Calculated properties

Within LDA, a rutile TiO₂ supercell (16 formula units) with 1 Sr and 2 Ta substituting for Ti atoms (lowest arrangement found, stress-free, space group P1, the ideal rutile cell's axes a ≤ b) (remark: the same calculation in PBEsol on the r2SCAN+rVV10 structure missed its lab check; the rutile cell can't hold a distortion that may lower it) is found to have a high-frequency dielectric constant along a of 6.85, a high-frequency dielectric constant along b of 6.85 and a high-frequency dielectric constant along c of 7.86. Ga/F co-doped BaZrO₃ perovskite (1 Ga replacing Zr and 1 F replacing O per 8 f.u.) (lowest arrangement found, stress-free, space group P4, pseudocubic axes a ≤ b ≤ c) was studied in PBEsol on r2SCAN+rVV10 geometries (remark: this method missed its lab check), where its high-frequency dielectric constant along a equals 4.84, its high-frequency dielectric constant along b equals 4.84 and its high-frequency dielectric constant along c equals 4.76. Within PBEsol, perovskite CaTiO3 with 6 Nd for Ca and 6 Al for Ti in 8 formula units (one quasi-random cell, stress-free, space group Pm, pseudocubic axes a ≤ b ≤ c) (remark: the same calculation in PBEsol on the r2SCAN+rVV10 structure missed its lab check) is found to have a high-frequency dielectric constant along a of 4.85, a high-frequency dielectric constant along b of 4.87 and a high-frequency dielectric constant along c of 4.82. Within LDA, perovskite-type CaTiO₃ in which zinc replaces 1 of the calcium atoms in 8 formula units (stress-free, space group Pm, pseudocubic axes a ≤ b ≤ c) (remark: the same calculation in PBEsol on the r2SCAN+rVV10 structure missed its lab check) is found to have a high-frequency dielectric constant along a of 6.29, a high-frequency dielectric constant along b of 6.20 and a high-frequency dielectric constant along c of 5.87. K_Sr–V_O co-doped perovskite SrZrO₃ (2 K_Sr and 1 V_O in 8 formula units) (lowest arrangement found, stress-free, space group Pm, pseudocubic axes a ≤ b ≤ c) was studied in PBEsol (remark: the same calculation in PBEsol on the r2SCAN+rVV10 structure missed its lab check), where its high-frequency dielectric constant along a equals 4.53, its high-frequency dielectric constant along b equals 4.59 and its high-frequency dielectric constant along c equals 4.49. a (110)-oriented rock-salt MgO/ZnO superlattice (1 and 1 cation planes in turn, stress-free, space group P4/mmm, pseudocubic axes a ≤ b) was studied in PBEsol on r2SCAN+rVV10 geometries (remark: this method missed its lab check), where its high-frequency dielectric constant along a equals 4.24, its high-frequency dielectric constant along b equals 4.24 and its high-frequency dielectric constant along c equals 4.25. Hf-substituted Ruddlesden-Popper Sr₅Ti₄O₁₃ (1 Hf on Ti sites per 2 f.u.) (stress-free, space group P1, the ideal Ruddlesden-Popper cell's axes a ≤ b) was studied in PBEsol (remark: the same calculation in PBEsol on the r2SCAN+rVV10 structure missed its lab check), where its high-frequency dielectric constant along a equals 5.61, its high-frequency dielectric constant along b equals 5.61 and its high-frequency dielectric constant along c equals 5.47. perovskite-type KTaO₃ in which sodium replaces 2 of the potassium atoms in 8 formula units (one quasi-random cell, stress-free, space group P4/mmm, pseudocubic axes a ≤ b ≤ c) was studied in LDA (remark: the same calculation in PBEsol on the r2SCAN+rVV10 structure missed its lab check), where its high-frequency dielectric constant along a equals 5.41, its high-frequency dielectric constant along b equals 5.41 and its high-frequency dielectric constant along c equals 5.41. perovskite BaZrO₃ with 1 Sc_Zr and 1 Nb_Zr substitutions in 8 formula units (lowest arrangement found, stress-free, space group C2/m, pseudocubic axes a ≤ b ≤ c) was studied in PBEsol on r2SCAN+rVV10 geometries (remark: this method missed its lab check; its symmetry isn't settled), where its high-frequency dielectric constant along a equals 5.03, its high-frequency dielectric constant along b equals 5.03 and its high-frequency dielectric constant along c equals 5.01. NaCl-type MgO with 2 Hf on Mg sites and 2 vacant Mg sites in 16 formula units (lowest arrangement found, stress-free, space group C2/m, pseudocubic axes a ≤ b ≤ c) was studied in LDA (remark: the same calculation in PBEsol on the r2SCAN+rVV10 structure missed its lab check), where its high-frequency dielectric constant along a equals 3.43, its high-frequency dielectric constant along b equals 3.42 and its high-frequency dielectric constant along c equals 3.42. Within PBEsol on r2SCAN+rVV10 geometries, TiO₂ (anatase, 16 f.u.) with Sc on 1 of the Ti sites and Cl on 1 of the O sites (lowest arrangement found, stress-free, space group Pm, the ideal anatase cell's axes a ≤ b) (remark: this method missed its lab check) is found to have a high-frequency dielectric constant along a of 6.63, a high-frequency dielectric constant along b of 6.52 and a high-frequency dielectric constant along c of 6.15. the anatase polymorph of TiO₂ with 1 Gd and 1 Ta incorporated substitutionally at Ti sites for every 16 formula units (lowest arrangement found, stress-free, space group P1, the ideal anatase cell's axes a ≤ b) was studied in PBEsol on r2SCAN+rVV10 geometries (remark: this method missed its lab check), where its high-frequency dielectric constant along a equals 6.37, its high-frequency dielectric constant along b equals 6.40 and its high-frequency dielectric constant along c equals 5.85. Ba₄Hf₃O₁₀ in the Ruddlesden-Popper structure ((001) film at -2% biaxial strain, space group Cmce, the ideal Ruddlesden-Popper cell's axes a ≤ b) was studied in PBEsol (remark: the same calculation in PBEsol on the r2SCAN+rVV10 structure missed its lab check), where its high-frequency dielectric constant along a equals 4.60, its high-frequency dielectric constant along b equals 4.60 and its high-frequency dielectric constant along c equals 4.63. Within LDA, a rutile TiO₂ supercell (24 formula units) containing 1 oxygen vacancy and 2 Sc substituting for Ti (lowest arrangement found, stress-free, space group P1, the ideal rutile cell's axes a ≤ b) (remark: the same calculation in PBEsol on the r2SCAN+rVV10 structure missed its lab check) is found to have a high-frequency dielectric constant along a of 6.80, a high-frequency dielectric constant along b of 6.80 and a high-frequency dielectric constant along c of 8.01. perovskite BaZrO₃ with 1 Zn_Zr and 2 Ta_Zr substitutions in 8 formula units (lowest arrangement found, stress-free, space group P4/m, pseudocubic axes a ≤ b ≤ c) was studied in LDA (remark: the same calculation in PBEsol on the r2SCAN+rVV10 structure missed its lab check), where its high-frequency dielectric constant along a equals 5.00, its high-frequency dielectric constant along b equals 4.96 and its high-frequency dielectric constant along c equals 4.96. KNbO₃ with the perovskite structure ((111) film at 0% biaxial strain, space group R3m, pseudocubic axes a ≤ b ≤ c) was studied in LDA (remark: the same calculation in PBEsol on the r2SCAN+rVV10 structure missed its lab check; functionals give different space groups), where its high-frequency dielectric constant along a equals 5.87, its high-frequency dielectric constant along b equals 5.84 and its high-frequency dielectric constant along c equals 5.84.